Calculated properties

| Formula | System | Method | Remark | Result |
|---|---|---|---|---|
| bare Ru(0001) | reaction Hf(NEtMe)4 → C12H31HfN4* + H* (by C-H scission; Hf(NEtMe)4 = tetrakis(ethylmethylamido)hafnium) at a full inhibitor layer of bis(dimethylamino)dimethylsilane (bound by SiMe2(NMe2)2 → SiC6H17N2* + ½ H2; 1.9 per nm²), less one molecule per cell,, 1.57 nm² cell | r²SCAN+rVV10 | - | reacting C-H distance at the transition state 1.77 Å; reacting H-Ru distance at the transition state 1.87 Å; reacting C-Ru distance at the transition state 3.12 Å |
| pristine W(110) | reaction Hf(NMe2)4 → C8H23HfN4* + H* (by C-H scission; Hf(NMe2)4 = tetrakis(dimethylamido)hafnium) at a full inhibitor layer of butanal (bound by butanal → C4H7O* + ½ H2; 4.0 per nm²), 1.48 nm² cell | r²SCAN+rVV10 | an unconfirmed saddle | reacting C-H distance at the transition state 1.70 Å; reacting H-W distance at the transition state 2.01 Å; reacting C-W distance at the transition state 3.65 Å |